First-principles data

When the (100) surface of Ti2Pd2In (P4/mbm) (11.0 Å film) is calculated with HSE, the density of states within about 0.2 eV of the Fermi energy is 0.604 states/eV per atom.
We ran r2SCAN+SOC on ordered Ta0.5Nb1.5C(100) surface (No. 31) (9.2 Å thick layer) and found that its density of states within about 0.2 eV of the Fermi energy is 0.520 states/eV per atom.
When NiTa8(110) surface (No. 139) (20.2 Å thick layer) is calculated with HSE, the density of states within about 0.2 eV of the Fermi energy is 0.774 states/eV per atom.
When the (101) surface of Mo4BSi (P4/mcc) (9.2 Å film) is calculated with GGA-PBEsol, the density of states within about 0.2 eV of the Fermi energy is 0.641 states/eV per atom.